We ran r2SCAN meta-GGA on Sr-doped tetragonal (P42/nmc) Hf0.5Zr0.5O2 with Sr on 3.12% of cation sites and compensating vacancies on 1.56% of O sites (film constrained in plane to the (001) net of the polar phase, biaxially strained by -3%, own lowest-energy orientation, alloy modeled by one Zr16Hf15SrO63 SQS) (remark: not checked against measurements; the tetragonal cell has distorted in this method) and found that its long-axis lattice parameter of the pseudocubic cell is 5.287 angstrom.